First-principles data

Within AM05, rhombohedral Fe2AsBr [R-3m, rhombohedral] is found to have a magnetization M of 1.00 μB per atom.

Within DFT (LDA), Mn3FeNi12 [P4/mmm] (+4.5% biaxial strain in the (001) plane) is found to have a N(E) within ~0.4 eV of E$_{F}$ of 1.085 states/eV per atom, a DOS spin polarization near E$_{F}$ of 6.00 %, a largest local spin magnetic moment μ$_{spin}$ of 2.905 μB, a total energy per atom referenced to zero strain of 29.92 meV/atom and an avg. in-plane stress (+ = tension) of 9.284 GPa.

Within rev-vdW-DF2, Lu$_{2}$MnGeTe$_{5}$ [P3m1, #156] is found to have a largest local spin magnetic moment μ$_{spin}$ of 4.186 μB.

Within revPBE, B2 YRh (P = 2 GPa) (remark: doubtful) is found to have a N(E) within ~0.2 eV of E$_{F}$ of 0.535 states/eV per atom and an average Fermi velocity of 4.889 10⁵ m/s.

Within PET-OMAD-S (machine-learned potential), ZrSi$_{2}$N$_{4}$ [Pm, #6] is found to have a volume of 12.1 Å³ per atom.

alumina (Al$_{2}$O$_{3}$) [Pnnm, #58] (P = 8 GPa) was studied in HSE06@PBE, where its calculated E$_{g}$ (direct) equals 5.479 eV. In the lab, Al2O3 (α (sapphire), R-3c) at ambient pressure shows a band gap of 8.8 eV.

Al$_{4}$C$_{2}$Ge [R3m, #160] was studied in PET-OMat-S (machine-learned potential), where its C$_{11}$ equals 195.1 GPa, its C$_{12}$ equals 71.98 GPa, its C$_{13}$ equals 58.29 GPa, its C$_{33}$ equals 101.8 GPa and its C$_{44}$ equals -41.72 GPa.

Within HSE06@PBE, a freestanding sheet of bismuth chloride (BiCl$_{3}$) (biaxially strained in plane by +2.4%) is found to have an IP of 8.32 eV.

bixbyite manganese(III) oxide [Ia$\bar{3}$, #206] (under uniaxial strain of +1.5% in the [001] direction) was studied in DFT (PBEsol), where its magnetization M equals 1.60 μB per atom.

Within DFT (PBE), HfTi3Si4 [Pm] is found to have a volume of 15.5 Å³ per atom.

α-CsSO2F [Pnma] (-2% biaxial strain in the (001) plane) was studied in DFT (PBEsol), where its reciprocal of the direction-averaged inverse hole effective mass equals 8.222 m0, its total energy per atom referenced to zero strain equals 1.548 meV/atom and its avg. in-plane stress (+ = tension) equals -0.489 GPa.

ZB gallium arsenide (under uniaxial strain of +1.6% in the [110] direction) was studied in rSCAN, where its total energy per atom referenced to zero strain equals 2.178 meV/atom and its axial stress under uniaxial loading (tensile positive) equals 1.888 GPa.